First-principles data

1. rutile GeO2 [P42/mnm], interstitial Ru, in the lowest form on its migration path: DFT-r2SCAN (remark: a rival form or path lies close; not checked against measurements) minimum eigenvalue of the elastic dipole tensor P(q = +2), electron chemical potential at the VBM (positive for a defect that expands the host) 19.7 eV, intermediate principal value of the elastic dipole tensor (positive = expansive) for charge state +2, Fermi level at the VBM 20.4 eV, highest principal component of the elastic dipole tensor, P_max (charge state +2, Fermi level at the valence band maximum, positive for expansion of the host) 44.5 eV
2. zinc-blende GeSi, point defect Pd_Si, ordered alloy, lowest-energy configuration for each charge state: DD-r2SCAN (remark: the spin is unsure; not checked against measurements) minimum eigenvalue of the elastic dipole tensor P(q = -1), electron chemical potential at the VBM (positive for a defect that expands the host) -6.3 eV, intermediate principal value of the elastic dipole tensor (positive = expansive) for charge state -1, Fermi level at the VBM -0.9 eV, highest principal component of the elastic dipole tensor, P_max (charge state -1, Fermi level at the valence band maximum, positive for expansion of the host) 8.9 eV
3. Si2N2O [Cmc21], interstitial H, in its lowest form at each charge: DFT-HSE06 (remark: not checked against measurements) minimum eigenvalue of the elastic dipole tensor P(q = +1), electron chemical potential at the VBM (positive for a defect that expands the host) -4.4 eV, intermediate principal value of the elastic dipole tensor (positive = expansive) for charge state +1, Fermi level at the VBM -2.9 eV, highest principal component of the elastic dipole tensor, P_max (charge state +1, Fermi level at the valence band maximum, positive for expansion of the host) -1.8 eV
4. beta-gallium oxide [C2/m, monoclinic], F_O-V_Ga associate, lowest-energy configuration for each charge state: DD-r2SCAN (remark: not checked against measurements) minimum eigenvalue of the elastic dipole tensor P(q = -2), electron chemical potential at the VBM (positive for a defect that expands the host) -15.5 eV, intermediate principal value of the elastic dipole tensor (positive = expansive) for charge state -2, Fermi level at the VBM 3.4 eV, highest principal component of the elastic dipole tensor, P_max (charge state -2, Fermi level at the valence band maximum, positive for expansion of the host) 6.2 eV
5. Si (silicon), In_Si-Naᵢ associate, lowest-energy configuration for each charge state: DD-r2SCAN minimum principal component of the elastic dipole tensor for q = 0 (positive = expansive) 14.4 eV, middle principal value of the elastic dipole tensor Pij at q = 0 (positive = expands the crystal) 14.4 eV, highest principal component of the elastic dipole tensor, P_max (charge state 0, positive for expansion of the host) 16.8 eV
6. 4H-silicon carbide, Hᵢ-Oᵢ associate, lowest-energy configuration for each charge state: DD-r2SCAN (remark: not checked against measurements) minimum eigenvalue of the elastic dipole tensor P(q = -1), electron chemical potential at the VBM (positive for a defect that expands the host) 9.1 eV, intermediate principal value of the elastic dipole tensor (positive = expansive) for charge state -1, Fermi level at the VBM 13.6 eV, highest principal component of the elastic dipole tensor, P_max (charge state -1, Fermi level at the valence band maximum, positive for expansion of the host) 32.8 eV
7. cubic diamond (carbon), Al_C-As_C associate, lowest-energy configuration for each charge state: DFT-r2SCAN minimum eigenvalue of the elastic dipole tensor P(q = +2), electron chemical potential at the VBM (positive for a defect that expands the host) 21.3 eV, intermediate principal value of the elastic dipole tensor (positive = expansive) for charge state +2, Fermi level at the VBM 64.8 eV, highest principal component of the elastic dipole tensor, P_max (charge state +2, Fermi level at the valence band maximum, positive for expansion of the host) 64.8 eV
8. rhombohedral LaAlO3 [R-3c], Cu on Al's site, in its lowest form at each charge: DFT-r2SCAN (remark: rough, as the host's stress is far from linear; the supercell may bias an open shell's anisotropy; not checked against measurements) minimum eigenvalue of the elastic dipole tensor P(q = -1), electron chemical potential at the VBM (positive for a defect that expands the host) 8.5 eV, intermediate principal value of the elastic dipole tensor (positive = expansive) for charge state -1, Fermi level at the VBM 10.9 eV, highest principal component of the elastic dipole tensor, P_max (charge state -1, Fermi level at the valence band maximum, positive for expansion of the host) 11.9 eV
9. InGaZnO₄ (IGZO) [P2/m, monoclinic], Si_Ga-Zn_Ga associate, ordered cation distribution, stable (not metastable) configuration for each charge state: DD-r2SCAN (remark: the supercell may bias an open shell's anisotropy; not checked against measurements) minimum eigenvalue of the elastic dipole tensor P(q = +1), electron chemical potential at the VBM (positive for a defect that expands the host) -0.8 eV, intermediate principal value of the elastic dipole tensor (positive = expansive) for charge state +1, Fermi level at the VBM -0.4 eV, highest principal component of the elastic dipole tensor, P_max (charge state +1, Fermi level at the valence band maximum, positive for expansion of the host) 8.9 eV
10. ZrSiO₄ (zirconium silicate) [I4₁/amd, tetragonal], F_O-Hᵢ associate, lowest-energy configuration for each charge state: DFT-HSE06 (remark: the supercell may bias an open shell's anisotropy; not checked against measurements) minimum eigenvalue of the elastic dipole tensor P(q = -1), electron chemical potential at the VBM (positive for a defect that expands the host) 5.4 eV, intermediate principal value of the elastic dipole tensor (positive = expansive) for charge state -1, Fermi level at the VBM 7.8 eV, highest principal component of the elastic dipole tensor, P_max (charge state -1, Fermi level at the valence band maximum, positive for expansion of the host) 15.7 eV
11. ZnTe (zinc telluride), point defect Hᵢ, at the energy minimum of the migration path: DFT-PBEsol (remark: a rival form or path lies close; not checked against measurements) minimum eigenvalue of the elastic dipole tensor P(q = -1), electron chemical potential at the VBM (positive for a defect that expands the host) -0.8 eV, intermediate principal value of the elastic dipole tensor (positive = expansive) for charge state -1, Fermi level at the VBM 0.7 eV, highest principal component of the elastic dipole tensor, P_max (charge state -1, Fermi level at the valence band maximum, positive for expansion of the host) 1.4 eV
12. AlN (aluminum nitride), Ti_Al-Hᵢ associate, lowest-energy configuration for each charge state: DFT-r2SCAN (remark: the pair may not be bound; not checked against measurements) minimum eigenvalue of the elastic dipole tensor P(q = +2), electron chemical potential at the VBM (positive for a defect that expands the host) -0.2 eV, intermediate principal value of the elastic dipole tensor (positive = expansive) for charge state +2, Fermi level at the VBM 4.3 eV, highest principal component of the elastic dipole tensor, P_max (charge state +2, Fermi level at the valence band maximum, positive for expansion of the host) 18.6 eV
13. zircon-type hafnium silicate, point defect Hᵢ, at the energy minimum of the migration path: DFT-PBEsol (remark: not checked against measurements) minimum eigenvalue of the elastic dipole tensor P(q = +1), electron chemical potential at the VBM (positive for a defect that expands the host) -0.8 eV, intermediate principal value of the elastic dipole tensor (positive = expansive) for charge state +1, Fermi level at the VBM 2.2 eV, highest principal component of the elastic dipole tensor, P_max (charge state +1, Fermi level at the valence band maximum, positive for expansion of the host) 5.1 eV
14. Cu [Fm-3m], In on Cu's site next to a vacancy of Cu, in the lowest form on its migration path: DFT-r2SCAN (remark: the same calculation in PBEsol missed its lab check) P_min, lowest principal value of the elastic dipole tensor Pij (P > 0 for expansion) 3.1 eV, second-largest principal component of the elastic dipole tensor (positive if the defect expands the lattice) 5.9 eV, elastic dipole tensor, max. principal value (> 0 for expansion) 6.7 eV
15. HfZrO₄ (HZO) [Pc, monoclinic], W_Hf-V_Hf associate, ordered alloy, lowest-energy configuration for each charge state: DFT-r2SCAN (remark: the supercell may bias an open shell's anisotropy; not checked against measurements) minimum eigenvalue of the elastic dipole tensor P(q = -3), electron chemical potential at the VBM (positive for a defect that expands the host) 1.0 eV, intermediate principal value of the elastic dipole tensor (positive = expansive) for charge state -3, Fermi level at the VBM 10.5 eV, highest principal component of the elastic dipole tensor, P_max (charge state -3, Fermi level at the valence band maximum, positive for expansion of the host) 12.4 eV
16. beta-silicon nitride, point defect Rhᵢ, lowest-energy configuration for each charge state: DFT-HSE06 (remark: the supercell may bias an open shell's anisotropy; not checked against measurements) minimum eigenvalue of the elastic dipole tensor P(q = +1), electron chemical potential at the VBM (positive for a defect that expands the host) 4.4 eV, intermediate principal value of the elastic dipole tensor (positive = expansive) for charge state +1, Fermi level at the VBM 4.8 eV, highest principal component of the elastic dipole tensor, P_max (charge state +1, Fermi level at the valence band maximum, positive for expansion of the host) 4.8 eV
17. monoclinic ZrO2 [P21/c], Zn on Zr's site, in its lowest form at each charge: DFT-HSE06 (remark: not checked against measurements) minimum eigenvalue of the elastic dipole tensor P(q = -2), electron chemical potential at the VBM (positive for a defect that expands the host) -2.1 eV, intermediate principal value of the elastic dipole tensor (positive = expansive) for charge state -2, Fermi level at the VBM -0.8 eV, highest principal component of the elastic dipole tensor, P_max (charge state -2, Fermi level at the valence band maximum, positive for expansion of the host) 7.3 eV
18. GaN (gallium nitride), point defect Mg_Ga, lowest-energy configuration for each charge state: DFT-r2SCAN (remark: unreliable, as a carrier is only weakly bound; not checked against measurements) minimum principal component of the elastic dipole tensor for q = 0 (positive = expansive) 2.7 eV, middle principal value of the elastic dipole tensor Pij at q = 0 (positive = expands the crystal) 2.7 eV, highest principal component of the elastic dipole tensor, P_max (charge state 0, positive for expansion of the host) 4.5 eV
19. monoclinic hafnium oxide [P2₁/c, monoclinic], point defect Ta_Hf, lowest-energy configuration for each charge state: DFT-HSE06 (remark: the supercell may bias an open shell's anisotropy; not checked against measurements) minimum eigenvalue of the elastic dipole tensor P(q = -1), electron chemical potential at the VBM (positive for a defect that expands the host) -2.1 eV, intermediate principal value of the elastic dipole tensor (positive = expansive) for charge state -1, Fermi level at the VBM -0.5 eV, highest principal component of the elastic dipole tensor, P_max (charge state -1, Fermi level at the valence band maximum, positive for expansion of the host) 5.0 eV
20. alpha-quartz silica [P3₂21, trigonal], point defect Cu_Si, lowest-energy configuration for each charge state: DFT-r2SCAN (remark: the supercell may bias an open shell's anisotropy; not checked against measurements) minimum principal component of the elastic dipole tensor for q = 0 (positive = expansive) -0.9 eV, middle principal value of the elastic dipole tensor Pij at q = 0 (positive = expands the crystal) 0.1 eV, highest principal component of the elastic dipole tensor, P_max (charge state 0, positive for expansion of the host) 2.7 eV
21. GaAs (gallium arsenide), As_Ga-O_As associate, lowest-energy configuration for each charge state: DD-r2SCAN minimum eigenvalue of the elastic dipole tensor P(q = +1), electron chemical potential at the VBM (positive for a defect that expands the host) -13.9 eV, intermediate principal value of the elastic dipole tensor (positive = expansive) for charge state +1, Fermi level at the VBM -13.9 eV, highest principal component of the elastic dipole tensor, P_max (charge state +1, Fermi level at the valence band maximum, positive for expansion of the host) 6.2 eV
22. theta-alumina, Hᵢ-Hᵢ associate, lowest-energy configuration for each charge state: DD-r2SCAN (remark: the pair may not be bound; not checked against measurements) minimum eigenvalue of the elastic dipole tensor P(q = +2), electron chemical potential at the VBM (positive for a defect that expands the host) -1.2 eV, intermediate principal value of the elastic dipole tensor (positive = expansive) for charge state +2, Fermi level at the VBM 8.4 eV, highest principal component of the elastic dipole tensor, P_max (charge state +2, Fermi level at the valence band maximum, positive for expansion of the host) 13.5 eV
23. Ge (germanium), point defect Oᵢ, lowest-energy configuration for each charge state: DFT-HSE06 minimum principal component of the elastic dipole tensor for q = 0 (positive = expansive) 2.5 eV, middle principal value of the elastic dipole tensor Pij at q = 0 (positive = expands the crystal) 2.6 eV, highest principal component of the elastic dipole tensor, P_max (charge state 0, positive for expansion of the host) 13.8 eV
24. bixbyite yttrium oxide, point defect Mgᵢ, at the energy minimum of the migration path: DFT-HSE06 (remark: a rival form or path lies close; not checked against measurements) minimum eigenvalue of the elastic dipole tensor P(q = +2), electron chemical potential at the VBM (positive for a defect that expands the host) 8.4 eV, intermediate principal value of the elastic dipole tensor (positive = expansive) for charge state +2, Fermi level at the VBM 9.3 eV, highest principal component of the elastic dipole tensor, P_max (charge state +2, Fermi level at the valence band maximum, positive for expansion of the host) 11.7 eV
25. MgO (magnesium oxide), Li_Mg-V_O associate, lowest-energy configuration for each charge state: DFT-r2SCAN (remark: the supercell may bias an open shell's anisotropy; not checked against measurements) minimum principal component of the elastic dipole tensor for q = 0 (positive = expansive) 0.1 eV, middle principal value of the elastic dipole tensor Pij at q = 0 (positive = expands the crystal) 1.3 eV, highest principal component of the elastic dipole tensor, P_max (charge state 0, positive for expansion of the host) 1.3 eV
26. BN [F-43m], interstitial Cu, in the lowest form on its migration path: DFT-HSE06 (remark: not checked against measurements) minimum eigenvalue of the elastic dipole tensor P(q = +1), electron chemical potential at the VBM (positive for a defect that expands the host) 21.6 eV, intermediate principal value of the elastic dipole tensor (positive = expansive) for charge state +1, Fermi level at the VBM 51.0 eV, highest principal component of the elastic dipole tensor, P_max (charge state +1, Fermi level at the valence band maximum, positive for expansion of the host) 51.0 eV
27. fluorite-type cobalt disilicide [Fm3̄m, cubic], Mg_Co-V_Co associate, at the energy minimum of the migration path: DFT-r2SCAN (remark: not checked against measurements) P_min, lowest principal value of the elastic dipole tensor Pij (P > 0 for expansion) 4.9 eV, second-largest principal component of the elastic dipole tensor (positive if the defect expands the lattice) 14.3 eV, elastic dipole tensor, max. principal value (> 0 for expansion) 15.3 eV
28. L12 scandium trialuminide, point defect S_Sc: DFT-PBEsol (remark: not checked against measurements) P_min, lowest principal value of the elastic dipole tensor Pij (P > 0 for expansion) -1.0 eV, second-largest principal component of the elastic dipole tensor (positive if the defect expands the lattice) 5.7 eV, elastic dipole tensor, max. principal value (> 0 for expansion) 5.7 eV
29. hexagonal La2O3 [P-3m1], Si on La's site next to a vacancy of O, in its lowest form at each charge: DFT-r2SCAN (remark: the supercell may bias an open shell's anisotropy; not checked against measurements) minimum eigenvalue of the elastic dipole tensor P(q = +2), electron chemical potential at the VBM (positive for a defect that expands the host) -12.6 eV, intermediate principal value of the elastic dipole tensor (positive = expansive) for charge state +2, Fermi level at the VBM -8.4 eV, highest principal component of the elastic dipole tensor, P_max (charge state +2, Fermi level at the valence band maximum, positive for expansion of the host) 5.7 eV
30. cubic zinc sulfide, point defect Hᵢ, lowest-energy configuration for each charge state: DFT-r2SCAN (remark: not checked against measurements) minimum eigenvalue of the elastic dipole tensor P(q = +1), electron chemical potential at the VBM (positive for a defect that expands the host) 5.9 eV, intermediate principal value of the elastic dipole tensor (positive = expansive) for charge state +1, Fermi level at the VBM 5.9 eV, highest principal component of the elastic dipole tensor, P_max (charge state +1, Fermi level at the valence band maximum, positive for expansion of the host) 8.6 eV